Simulation summary

According to r2SCAN, Zr4Mn7Be (P-3m1) has a ΔE_f of -0.13 eV/atom.

According to r2SCAN+rVV10, Mo3CoP4 (P-6m2, no. 187) has a ΔE_f of -0.68 eV/atom.

At the r2SCAN+U level, KTi2F7 (P2/m, no. 10) shows a ΔE_f of -3.60 eV/atom.

According to r2SCAN, K2Na2CdSbAs (R3m, no. 160) has a ΔE_f of -0.49 eV/atom.

According to PBEsol, FeCo2Zn (Fm-3m, no. 225) has a ΔE_f of -0.04 eV/atom.

At the r2SCAN level, CaIr2O5 (P2/m, no. 10) shows a ΔE_f of -1.50 eV/atom.

At the r2SCAN level, Co2CuGe3 (Pnma, no. 62) shows a ΔE_f of -0.01 eV/atom.

According to r2SCAN+rVV10, Zn3ZrS5 (C2/m) has a ΔE_f of -1.15 eV/atom.

According to r2SCAN+rVV10, RuPoBr6 (P-1) has a ΔE_f of -0.42 eV/atom.

At the r2SCAN level, Hf2TaC2N (P63/mmc, no. 194) shows a ΔE_f of -1.31 eV/atom.

At the r2SCAN+rVV10 level, LaSc2NbS6 (P21/c, no. 14) shows a ΔE_f of -2.04 eV/atom.

At the r2SCAN+U level, MnFeBO4 (Pnma) shows a ΔE_f of -2.14 eV/atom.